Q: What does PW91 give for Ti2Au2Rb2PN3 (space group Fmm2, orthorhombic)?
A: The harmonic average of the effective mass of holes over crystal directions is 0.649 m₀.

Task: estimate the PBE result for Sn6CdCaS8 (space group P-42m, tetragonal) (remark: doubtful).
Answer: harmonic average of the effective mass of holes over crystal directions 0.634 m₀

Task: estimate the PBEsol result for Cd2PbSe3 (space group Imm2, orthorhombic) (remark: doubtful).
Answer: harmonic average of the effective mass of holes over crystal directions 0.534 m₀

Task: estimate the GLLB-SC result for TiSn2S5Se (space group P3m1, trigonal).
Answer: harmonic average of the effective mass of holes over crystal directions 0.591 m₀